With DFT (r2SCAN), we obtain for CuIrSr2O6 (I4/m) (remark: not the ground state) an electronic DOS in a window of about ±0.4 eV centered on the Fermi energy of 0.278 states/eV per atom, a near-EF spin polarization of 23.99 % and a maximum spin magnetic moment on a single atom of 1.298 μ_B.
Calculations on Zr2ScMg (Pmm2) with DFT (r2SCAN) yield an electronic DOS in a window of about ±0.4 eV centered on the Fermi energy of 1.040 states/eV per atom.
Calculations on an isolated sheet of PdPtTe3Se with rVV10 yield an electronic DOS in a window of about ±0.4 eV centered on the Fermi energy of 0.511 states/eV per atom.
Calculations on W substituting for V in γ-VH2 (Fm-3m) (1 in 16) with TM yield an electronic DOS in a window of about ±0.4 eV centered on the Fermi energy of 0.536 states/eV per atom.
With DFT-PBEsol, we obtain for UWB4 (Cmmm) an electronic DOS in a window of about ±0.4 eV centered on the Fermi energy of 0.806 states/eV per atom and a near-EF spin polarization of 12.53 %.
With rMS-RPBEl, we obtain for a Te atom occupying an As lattice site in In4N2AsSb (Pmm2) (1/4 substitution) an electronic DOS in a window of about ±0.4 eV centered on the Fermi energy of 0.239 states/eV per atom.
Calculations on Ba2SrTiAl2O9 (P-3m1) with OFR2 (remark: doubtful: the average over energy may be far from the value at the Fermi level itself, and can even change the other way) yield an electronic DOS in a window of about ±0.4 eV centered on the Fermi energy of 0.678 states/eV per atom.
Calculations on a Li atom occupying an Au lattice site (site 4 of 5) in InAu12Mg3 (P4/mmm) (1/24 substitution) with DFT-PBEsol yield an electronic DOS in a window of about ±0.4 eV centered on the Fermi energy of 0.323 states/eV per atom.
Calculations on Mo6W (I4/mmm) with DFT-PBEsol yield an electronic DOS in a window of about ±0.4 eV centered on the Fermi energy of 0.638 states/eV per atom.
With DFT (r2SCAN), we obtain for a neutral C vacancy (site 4 of 4) in NbHf6C7 (R-3m) (supercell size: 42 atoms) an electronic DOS in a window of about ±0.4 eV centered on the Fermi energy of 0.195 states/eV per atom.
Calculations on a Li atom occupying an Ag lattice site in α′-InAg3 (1/24 substitution) with hybrid DFT (HSE06) (remark: doubtful) yield an electronic DOS in a window of about ±0.4 eV centered on the Fermi energy of 0.281 states/eV per atom.
Calculations on V substituting for Mo (next to 6 Ge and 4 Si) in WMo2Ge3Si3 (Cm) (1 in 6) with HSE12s yield an electronic DOS in a window of about ±0.4 eV centered on the Fermi energy of 0.172 states/eV per atom.
Calculations on CuTa4Te4Se4 (I-4m2) with AM05 yield an electronic DOS in a window of about ±0.4 eV centered on the Fermi energy of 0.669 states/eV per atom.
With DFT (r2SCAN), we obtain for a neutral Sr vacancy in GaZnIrSr (R3m) (supercell size: 32 atoms) an electronic DOS in a window of about ±0.4 eV centered on the Fermi energy of 0.451 states/eV per atom.
Calculations on Cu3Al5Pt4Ta2Ti2 (Fmm2) with DFT (r2SCAN) yield an electronic DOS in a window of about ±0.4 eV centered on the Fermi energy of 0.584 states/eV per atom.
With DFT-PBEsol, we obtain for a neutral Ag vacancy in AgY4 (I4/mmm) (supercell size: 25 atoms) an electronic DOS in a window of about ±0.4 eV centered on the Fermi energy of 1.457 states/eV per atom.
With rMS-RPBEl, we obtain for a neutral Si-on-Nb antisite (site 1 of 3) in Nb10Si6C (P-31m) (supercell size: 34 atoms) an electronic DOS in a window of about ±0.4 eV centered on the Fermi energy of 0.448 states/eV per atom.
Calculations on an Ag atom occupying a Pt lattice site in Zn3Pt (I4/mmm) (1/9 substitution) with DFT-PBEsol yield an electronic DOS in a window of about ±0.4 eV centered on the Fermi energy of 0.215 states/eV per atom.
Calculations on Ge2Si7C (Cm) with DFT (r2SCAN) yield an electronic DOS in a window of about ±0.4 eV centered on the Fermi energy of 0.041 states/eV per atom.
With GAM, we obtain for Cd substituting for Cu in L12 AuCu3 (Pm-3m) (1 in 24) (remark: doubtful) an electronic DOS in a window of about ±0.4 eV centered on the Fermi energy of 0.304 states/eV per atom.
With DFT-PBEsol, we obtain for a neutral Ge-on-Ag antisite in Ag2CaGe2 (I4/mmm) (supercell size: 25 atoms) an electronic DOS in a window of about ±0.4 eV centered on the Fermi energy of 0.272 states/eV per atom.
Calculations on a neutral Pd-on-Bi antisite in Bi2Pd3S2 (I2_13) (supercell size: 28 atoms) with DFT (r2SCAN) yield an electronic DOS in a window of about ±0.4 eV centered on the Fermi energy of 0.305 states/eV per atom.
With hybrid DFT (HSE06), we obtain for SnAg2Ba5 (Fmmm) an electronic DOS in a window of about ±0.4 eV centered on the Fermi energy of 0.735 states/eV per atom.
With DFT-PBEsol, we obtain for a neutral In interstitial in LaAgIn5 (P4/mmm) (28-atom cell) an electronic DOS in a window of about ±0.4 eV centered on the Fermi energy of 0.442 states/eV per atom.
Calculations on BaSiGe (P2/c) with DFT-PBEsol yield an electronic DOS in a window of about ±0.4 eV centered on the Fermi energy of 0.282 states/eV per atom.
Calculations on a neutral Pd-on-Al antisite (4-fold site) in Al3InPd4La2 (C222) (supercell size: 30 atoms) with hybrid DFT (HSE06) yield an electronic DOS in a window of about ±0.4 eV centered on the Fermi energy of 0.537 states/eV per atom.
Calculations on an Al atom occupying a Sn lattice site (site 2 of 3) in Sn3SbBi3 (P-1) (x_Al = 8.33%) with vdW-DF-cx yield an electronic DOS in a window of about ±0.4 eV centered on the Fermi energy of 0.535 states/eV per atom.
Calculations on Zn4Cu3Au (P4/mmm) with EV93 yield an electronic DOS in a window of about ±0.4 eV centered on the Fermi energy of 0.250 states/eV per atom.
Calculations on an Au atom occupying a Pd lattice site in Pd2Ta3 (I4/mmm) (x_Au = 5.56%) with hybrid DFT (HSE06) yield an electronic DOS in a window of about ±0.4 eV centered on the Fermi energy of 0.533 states/eV per atom.
With HSEsol, we obtain for a neutral Y self-interstitial in Y6SbTe3S2 (C2/m) (supercell size: 36 atoms) an electronic DOS in a window of about ±0.4 eV centered on the Fermi energy of 0.373 states/eV per atom.
With DFT (r2SCAN), we obtain for a neutral vanadium self-interstitial in VTiW2O8 (Pmm2) (supercell size: 24 atoms) (remark: doubtful) an electronic DOS in a window of about ±0.4 eV centered on the Fermi energy of 0.406 states/eV per atom, a near-EF spin polarization of 18.59 % and a cell spin magnetic moment of 8.152 μ_B.
Calculations on Mg2La2Bi2O (I4/mmm) with TM yield an electronic DOS in a window of about ±0.4 eV centered on the Fermi energy of 0.456 states/eV per atom.